Simulation summary

formula & system & theory & remark & energy of the initial state relative to the neutral passivated site alone and an electron at the conduction edge of 4H-SiC [eV] & energy of the transition state relative to the neutral passivated site alone and an electron at the conduction edge of 4H-SiC [eV] & energy of the final state relative to the neutral passivated site alone and an electron at the conduction edge of 4H-SiC [eV] \\
\hline
Si_3≡C• defect near the interface of SiO$_{2}$ on the polar faces of 4H-SiC & 0.8 Å into the 4H-SiC from interface 2, the C face, (000-1), of 4H-SiC against SiO2, total charge -1, reaction: C-H → bare C + H in a nearby bond & HSE06 & one path at one site in one model; the bonds that change differ from those named; this method missed its lab check & 0.30 & 3.24 & 1.01 \\